Computed values

* strontium disulfide (No. 140): r2SCAN meta-GGA density of states effective mass for electrons 2.1 m_0, conduction band effective density of states Nc at 300 K 7.5e+19 cm⁻³, energy offset of the second conduction band from the first 0.53 eV, effective hole mass 0.56 m_0, effective hole mass for density of states calculations 0.71 m_0, hole effective density of states (Nv) at 300 K 1.5e+19 cm⁻³
* Cr2MnCo (No. 216): r2SCAN meta-GGA unscreened free-carrier plasma energy ħω_p 2.08 eV, position of the lowest plasmon resonance 9.22 eV, solar absorptance αs (opaque) 45 %, light transmittance τv of a 10 nm layer 14 %, mean ε2 over 800–2500 nm (interband only, no Drude term) 26
* ZnInPS (No. 160): HSE06 hybrid DFT computed band gap 1.7 eV
* Ba8Pt4Sc3O18 (No. 221): r2SCAN meta-GGA μ_0M_s 0.021 T, Fermi-level spin polarization -93 %
* Sr4P (No. 43): r2SCAN+rVV10 second-order elastic constant C11 44.2 GPa, second-order elastic constant C12 5.5 GPa, second-order elastic constant C13 8.4 GPa, second-order elastic constant C22 37.2 GPa, second-order elastic constant C23 12.7 GPa, second-order elastic constant C33 32.7 GPa
* Sc2Ga5Al (No. 55): r2SCAN meta-GGA 450 nm reflectance 70 %, 550 nm reflectance 70 %, 633 nm reflectance 65 %, 650 nm reflectance 65 %
* LiRuO2 (Pnnm): r2SCAN meta-GGA magnetic moment per atom 0.0 μB per atom
* Sr5Au4Sn (No. 123): r2SCAN meta-GGA avg. Bader charge (Sr) 1.35 e, avg. Bader charge (Au) -1.35 e, avg. Bader charge (Sn) -1.33 e